formula & system & method & remark & O 1s XPS binding energy shift (initial-state approximation) referenced to the mean of all O sites in the defect-free film [eV] & initial-state O 1s core-level binding energy shift relative to the same atom in the defect-free structure [eV] \\
\hline
a-InGaZnO (In:Ga:Zn = 1:4:1) & O atom (bonded to 1 In and 2 Ga; 3.26 Å from the defect) at an O vacancy holding one H (charge -1; as H on metal; the missing O was bonded to 3 Ga; nearest metals Ga at 1.5 Å, Ga at 2.1 Å, Ga at 2.4 Å, Ga at 3.7 Å and Ga at 3.8 Å) & DFT (r2SCAN) & not checked against measurements; a learned potential made the glass; metals trap two of the electrons, and in HSE06 such forms are almost never as stable as charge +1; without the cell's charged background, about 0.2 eV higher per unit of positive charge; with the core hole its sign may differ & -0.50 & -0.01 \\
a-InGaZnO (In:Ga:Zn = 4:1:1) & O atom (bonded to 1 In, 1 Ga and 2 Zn; 2.77 Å from the defect) at an O vacancy with one H 2.6 Å away (charge -1; as H on metal; the missing O was bonded to 3 In and 1 Zn; the metals nearest to the vacant site are Ga at 1.7 Å, In at 1.7 Å, In at 2.5 Å, In at 2.9 Å and Zn at 3.2 Å) & DFT (r2SCAN) & not checked against measurements; a learned potential made the glass; metals trap two of the electrons, and in HSE06 such forms are almost never as stable as charge +1; without the cell's charged background, about 0.2 eV higher per unit of positive charge; with the core hole its sign may differ & -0.17 & -0.06 \\
a-InGaZnO (In:Ga:Zn = 1:1:2) & O atom (bonded to 1 In, 1 Ga and 1 Zn; 2.00 Å from the defect) at interstitial H (charge +1; as a hydroxyl; nearest metals Ga at 2.5 Å, In at 2.6 Å, In at 2.7 Å, Ga at 2.9 Å and Zn at 3.0 Å) & DFT (r2SCAN) & not checked against measurements; a learned potential made the glass; without the cell's charged background, about 0.2 eV higher per unit of positive charge; with the core hole its sign may differ & 0.12 & 0.21 \\
gallium zinc oxide (amorphous, 5 Ga per 1 Zn) & O atom (neighbours Ga at 1.78 Å (which has 4 O), Zn at 1.95 Å (5 O), Zn at 1.97 Å (4 O); 3.54 Å from the defect) at an O vacancy (charge 0; the missing O was bonded to 3 Ga and 1 Zn; nearest metals Ga at 1.6 Å, Ga at 1.8 Å, Ga at 2.1 Å, Zn at 2.7 Å and Ga at 3.5 Å) & DFT (r2SCAN) & not checked against measurements; a learned potential made the glass; with the core hole its sign may differ & -0.82 & -0.38 \\
a-InGaZnO (In:Ga:Zn = 3:1:2) & O atom (bonded to 4 In; 3.40 Å from the defect) at an O vacancy with one H 2.3 Å away (charge -1; as H on metal; the missing O was bonded to 3 In and 1 Ga; the metals nearest to the vacant site are Ga at 1.8 Å, In at 2.1 Å, In at 2.3 Å, In at 2.7 Å and Zn at 3.0 Å) & DFT (r2SCAN) & not checked against measurements; a learned potential made the glass; the structure isn't a minimum in HSE06; it may ionize in a larger cell; metals trap two of the electrons, and in HSE06 such forms are almost never as stable as charge +1; without the cell's charged background, about 0.2 eV higher per unit of positive charge; with the core hole its sign may differ & 0.14 & 0.21 \\
indium gallium oxide (amorphous, 2 In per 1 Ga) & O atom (bonded to 3 In and 1 Ga; 3.54 Å from the defect) at interstitial H (charge -1; as H on metal; nearest metals In at 1.9 Å, In at 1.9 Å, Ga at 2.6 Å, In at 3.2 Å and Ga at 3.3 Å) & DFT (r2SCAN) & not checked against measurements; a learned potential made the glass; usually not the lowest form at this charge; includes a lasting rearrangement of the glass; without the cell's charged background, about 0.2 eV higher per unit of positive charge; with the core hole its sign may differ & 0.23 & -0.14 \\
gallium zinc oxide (amorphous, 1 Ga per 2 Zn) & O atom (bonded to 4 Zn; 3.18 Å from the defect) at interstitial H (charge -1; as a hydroxyl; nearest metals Ga at 2.4 Å, Zn at 2.4 Å, Zn at 2.5 Å, Zn at 2.6 Å and Zn at 2.7 Å) & DFT (r2SCAN) & not checked against measurements; a learned potential made the glass; metals trap two of the electrons, and in HSE06 such forms are almost never as stable as charge +1; without the cell's charged background, about 0.2 eV higher per unit of positive charge; with the core hole its sign may differ & -0.33 & -0.19 \\
a-InGaZnO (In:Ga:Zn = 2:3:1) & O atom (bonded to 1 In, 1 Ga and 1 Zn; 3.97 Å from the defect) at an O vacancy (charge 0; the missing O was bonded to 1 In and 2 Ga; nearest metals In at 1.3 Å, Ga at 1.8 Å, Ga at 2.4 Å, In at 3.3 Å and Zn at 3.5 Å) & DFT (r2SCAN) & not checked against measurements; a learned potential made the glass; with the core hole its sign may differ & -0.03 & -0.03 \\
a-InGaZnO (In:Ga:Zn = 3:1:1) & O atom (bonded to 1 In, 1 Ga and 1 Zn; 2.82 Å from the defect) at interstitial H (charge +1; as a hydroxyl; nearest metals Zn at 2.4 Å, In at 2.6 Å, In at 2.7 Å, In at 2.8 Å and In at 3.4 Å) & DFT (r2SCAN) & not checked against measurements; a learned potential made the glass; without the cell's charged background, about 0.2 eV higher per unit of positive charge; with the core hole its sign may differ & -0.02 & -0.01 \\
indium gallium oxide (amorphous, 1 In per 5 Ga) & O atom (bonded to 3 Ga; 3.31 Å from the defect) at an O vacancy (charge 0; the missing O was bonded to 1 In and 2 Ga; nearest metals Ga at 1.4 Å, In at 1.7 Å, Ga at 2.6 Å, Ga at 3.5 Å and Ga at 3.5 Å) & DFT (r2SCAN) & not checked against measurements; a learned potential made the glass; includes a lasting rearrangement of the glass; with the core hole its sign may differ & 0.27 & 0.35 \\
amorphous Ga$_2$O$_3$ & O atom (bonded to 3 Ga; 3.95 Å from the defect) at interstitial H (charge +1; as a hydroxyl; nearest metals Ga at 2.4 Å, Ga at 2.5 Å, Ga at 3.0 Å, Ga at 3.1 Å and Ga at 3.2 Å) & DFT (r2SCAN) & not checked against measurements; a learned potential made the glass; without the cell's charged background, about 0.2 eV higher per unit of positive charge; with the core hole its sign may differ & 0.76 & 0.29 \\
amorphous In-Zn oxide (In:Zn = 1:2) & O atom (bonded to 1 In and 3 Zn; 3.47 Å from the defect) at interstitial H (charge -1; as a hydroxyl; nearest metals Zn at 2.4 Å, Zn at 2.4 Å, In at 2.6 Å, In at 2.7 Å and Zn at 2.7 Å) & DFT (r2SCAN) & not checked against measurements; a learned potential made the glass; it may ionize in a larger cell; metals trap two of the electrons, and in HSE06 such forms are almost never as stable as charge +1; includes a lasting rearrangement of the glass; without the cell's charged background, about 0.2 eV higher per unit of positive charge; with the core hole its sign may differ & -0.17 & -0.12 \\